Na2TlTbCl6 (R3) | r²SCAN+rVV10 | basal-plane hole effective mass 3.8 mₑ | mh* along c 6.0 mₑ
AmCl5 (P-1) | r²SCAN+rVV10 | hole effective mass at 7° from the b axis 1.1 mₑ | mh at 2° to [100] 2.3 mₑ
Sr2CdReO6 (C2/m) | r2SCAN meta-GGA | hole effective mass along the b axis 2.0 mₑ | m* of holes at 7° from the c-axis 15 mₑ
RbNiScCl6 (P312) | r²SCAN+U+rVV10 | basal-plane hole effective mass 4.8 mₑ | mh* along c 28 mₑ